Crystal & Case & Functional & Remark & Equilibrium defect charge state for E$_F$ at the orthorhombic Hf$_{0.5}$Zr$_{0.5}$O$_2$ VBM [e] & Most stable charge state for E$_F$ at the conduction band minimum of orthorhombic Hf$_{0.5}$Zr$_{0.5}$O$_2$ [e] \\
\hline
near-interface O interstitial in the o-Hf$_{0.5}$Zr$_{0.5}$O$_2$(100)/a-SiO$_2$ stack & 0.4 Å into the orthorhombic Hf0.5Zr0.5O2 from interface 1, bonded to 1 Hf + 2 O at charge +2, bonded to 1 Hf + 1 Si + 1 Zr at charge -2 & HSE06 & one site in one model; shallow levels aren't counted; the defect moves or rebonds away from this site; its depth differs with its charge & 2 & -2 \\